Computed values

[ωB97M-V/C-PCM//B3LYP-D4] rupture of the Hf–O linkage of Hf(OH)3–OSi(OH)3 (a molecular model of hafnium silicate) on reaction with H3PO4 in water, 1 M etchant, 3 more waters treated explicitly, bond from the metal to the incoming group forms first (remark: this method missed its lab check; includes the metal's uptake of water; the metal may hold too few waters; forms with a further bridge, which can be much lower, were left out): Gibbs free energy of the reactant complex relative to the separated reactants at 25 °C = -87.0 kJ/mol, ΔG‡(TS1) vs. separated reactants (Hf–O formation, 25 °C) = -35.2 kJ/mol, free energy of intermediate 1 (bond not yet cleaved, new ligand other than water bound to the metal) at 25 °C with respect to the separated reactants = -100.8 kJ/mol, relative Gibbs energy ΔG of INT2 (bond uncleaved, incoming non-water group bound to the metal, 25 °C, separated reactants as zero) = -79.6 kJ/mol, Gibbs energy ΔG of the Hf–O bond-breaking transition state TS3 at 25 °C referenced to infinitely separated reactants = -58.3 kJ/mol, Gibbs energy ΔG of the post-reactive complex relative to the reactants at infinite separation (25 °C) = -72.3 kJ/mol